Compound  Symmetry  System  Functional  Remark  Result  experimental value
In3AlN3As  P3m1, #156  neutral nitrogen monovacancy (V(N)) (site 3 of 3), supercell of 32 atoms  r2SCAN meta-GGA  -  density of states within about 0.4 eV of the Fermi level 0.123 states/eV per atom  -
Mo4Ni3  Cmmm, #65  -  DFT-LDA  doubtful: the cells may be in different spin or electronic states, so their differences needn't come from the stated change  density of states within about 0.4 eV of the Fermi level 1.140 states/eV per atom  -
Cd6STe5  P3m1, #156  phosphorus atom occupying a tellurium lattice site (P(Te)) (site 1 of 5), sublattice concentration 1/15  HSE06 hybrid DFT  -  theoretical gap between filled and empty levels 0.000 eV  -
YSc4CuS8  R3m  neutral S vacancy (next to 4 Sc), 28-atom cell, from the pure elements  SCAN+rVV10  doubtful: it includes the strain energy of another functional's geometry  formation energy 5.0 eV  -
KVS2O8  C2/m, #12  neutral vanadium self-interstitial, supercell of 36 atoms  HSE06 hybrid DFT  -  theoretical widest gap near the Fermi level 2.160 eV; theoretical gap between filled and empty levels 0.109 eV; net spin moment of the cell 11 μB; largest spin moment on one atom 2.418 μB  -
CaBi2F8  -  thin (100)-oriented layer, ~8 Å thick, indexed on the ordered crystal's axes  r2SCAN meta-GGA  -  theoretical smallest direct gap 5.000 eV  -
HfTiN2  Pmmn, #59  (010) facet, 8.7 Å thick  GGA-PBEsol  -  surface energy 1.6 J/m2  -
Y2ScN3  Immm, #71  (010) facet, 4.8 Å thick  HSE06 hybrid DFT  -  electron affinity 1.9 eV  -
SnZnSe2  P63mc  sheet, 2 layers  rVV10  doubtful  electron affinity 5.4 eV  -
AgSbTe2  P-3m1, #164  -  r2SCAN meta-GGA  -  density of states within about 0.4 eV of the Fermi level 0.480 states/eV per atom  -
HfTiCu2Si4  P4mm, #99  -  PET-OMAD-S (machine-learned potential)  -  volume 14 Å³/atom  -
FeNiSnO4  Imma, #74  bismuth atom occupying an iron lattice site (Bi(Fe)), sublattice concentration 1/4  optPBE-vdW  doubtful: the average over energy may be far from the value at the Fermi level itself, and can even change the other way  density of states within about 0.4 eV of the Fermi level 0.470 states/eV per atom  -
Nb4W3  P1, #1  neutral tungsten on the niobium site (W(Nb)) (site 2 of 4), supercell of 35 atoms  HSE12  -  density of states within about 0.4 eV of the Fermi level 0.617 states/eV per atom  -
Sc3NO3  P2_1/m, #11  (010) facet, 4.7 Å thick  HSE06 hybrid DFT  -  theoretical smallest direct gap 3.416 eV  -
MgNi2Al  P4/mmm, #123  -  MACE-MPA-0 (machine-learned potential)  without LO-TO splitting  highest zone-center phonon 301 cm-1  -
ZnMoO4  P2/c, #13  tantalum atom occupying a molybdenum lattice site (Ta(Mo)), sublattice concentration 1/4  r2SCAN meta-GGA  -  theoretical widest gap near the Fermi level 2.547 eV; theoretical gap between filled and empty levels 0.000 eV  undoped ZnMoO4 (wolframite, P2/c): band gap = 3.22 eV